Calculated properties

Mn3Co4Pd (P-4m2, No. 115) by DFT-PBEsol (remark: doubtful: two programs disagree under PBEsol) → DOS near EF (about ±0.2 eV) 1.059 states/eV per atom, DOS spin polarization near EF -44.96 %
calcium zirconate (R-3c, No. 167) by MACE-MPA-0 (machine-learned potential) → elastic modulus C11 261.6 GPa, elastic modulus C12 153.0 GPa, elastic modulus C13 91.60 GPa, elastic modulus C33 205.7 GPa, elastic modulus C44 0.58 GPa
TaTiMn4B2 (Amm2, No. 38), +2.4% strain along [100], no Poisson relaxation by CHGNet 0.3.0 (machine-learned potential) (remark: doubtful: it relaxed to a cell whose proportions differ from the given one's by over 8%) → strain energy 5.625 meV per atom, axial stress under uniaxial loading (tensile positive) 6.703 GPa
Cu4AlGa3O8 (P1, No. 1) by HSE12 → calculated band-gap energy 1.96 eV
chalcopyrite zinc silicon arsenide (I-42d, No. 122), +3.6% strain along [001], no Poisson relaxation by DFT-HSE06 → calculated minimum direct band gap 1.799 eV, hole effective mass (harmonic mean over directions) 0.185 m0, strain energy 9.582 meV per atom, axial stress under uniaxial loading (tensile positive) 4.095 GPa; vs lab value: unstrained ZnSiAs2 (chalcopyrite, I-42d): smallest direct gap = 2.13 eV (298 K)
HfW3C2N2 (R-3m, No. 166), using the HfTi3C2N2 cell parameters by DFT-HSE06 → DOS near EF (about ±0.2 eV) 0.425 states/eV per atom
AgCu2PSe4 (I-42m, No. 121) by vdW-DF3-opt1 → E_f -0.10 eV atom⁻¹
Mg4Pd3Cd (R-3m, No. 166), using the Mg4Pd3Zn cell parameters by optPBE-vdW → DOS near EF (about ±0.2 eV) 0.352 states/eV per atom
La3NiN3 (P4/mmm, No. 123) by rSCAN (remark: doubtful: it includes the strain energy of another functional's geometry) → E_f -1.37 eV atom⁻¹
Sc3IrRhGe (I4/mmm, No. 139) by DFT-r2SCAN → crystallographic density Dx 7.970 g cm⁻³, mean nearest-neighbour distance 2.803 Å, lattice constant a 4.486 Å, cell parameter along the c axis 20.82 Å, mean bond length between the Ge site and its 12 nearest neighbours 3.008 Å
Cd2Al2SiGeO8F2 (C2, No. 5) by DFT-r2SCAN → hole effective mass (harmonic mean over directions) 3.781 m0, Hill shear modulus 67.19 GPa, E_Hill 174.0 GPa, VRH Poisson's ratio 0.295, aggregate compressional wave velocity VP 6.674 km/s
Hf2ZrSe6 (R-3, No. 148) by r²SCAN+D3(BJ) → E_f -1.57 eV atom⁻¹
C28H14O6 (P21/c, No. 14) by DFT (LDA) (remark: doubtful: it includes the strain energy of another functional's geometry) → E_f -0.23 eV atom⁻¹
Cr4FeAl5 (P4/mmm, No. 123) by MACE-MPA-0 (machine-learned potential) → mean atomic volume 13.6 Å³ per atom
LuScCu2O2Se2 (P4mm, No. 99), uniaxially strained by -1.5% along [110] by RS-DDH → lowest photon energy hν with α ≥ 10 μm⁻¹ 2.702 eV, reflectivity at 589 nm 26.57 %, refractive index at a wavelength of 589 nm 3.127, 589 nm extinction coefficient 0.015, refractive index at a wavelength of 193 nm 2.894, 193 nm extinction coefficient 1.814
Li2CdGeSe3Te (Cm, No. 8) by DFT-r2SCAN → crystallographic density Dx 4.491 g cm⁻³, mean nearest-neighbour distance 2.476 Å, lattice constant a 8.458 Å, lattice parameter b 8.310 Å, cell parameter along the c axis 7.201 Å, β (conventional cell) 124.6 degrees
platinum disulfide (R-3m, No. 166) by rev-vdW-DF2 → calculated minimum direct band gap 1.256 eV
Y2Pd3ZnSi4 (P-4m2, No. 115) by DFT-PBEsol → lowest q = 0 optical phonon frequency ν_opt (minus sign if imaginary) 78.28 1/cm
InGaAl3P5 (R3m), +3.6% biaxial strain in the (0001) plane, other dimensions held by DFT (LDA) → hole effective mass (harmonic mean over directions) 0.255 m0
K2CaH4 (I4/mmm, No. 139) by DFT-r2SCAN → electron effective mass 0.94 m0
LiAgIn2Se4 (I-4, No. 82), -1% (100) biaxial strain by DFT-r2SCAN → hole effective mass (harmonic mean over directions) 0.461 m0, strain energy 0.693 meV per atom, avg. in-plane stress (+ = tension) -0.417 GPa
Ta2PtNiCu2Al2 (P-4m2, No. 115) by DFT-HSE06 → elastic modulus C33 242.1 GPa, elastic modulus C44 86.17 GPa, VRH Poisson's ratio 0.366, aggregate compressional wave velocity VP 4.834 km/s, transverse acoustic velocity vT in polycrystalline form 2.219 km/s, ΘD (elastic) 307.1 K
Ge3Cl2Br4 (P-3m1) by rev-vdW-DF2 → mean atomic volume 28.2 Å³ per atom
Hf3S4SeTe (P3m1, No. 156), -0.8% (0001) biaxial strain by HSE06+D3(BJ) → calculated band-gap energy 0.00 eV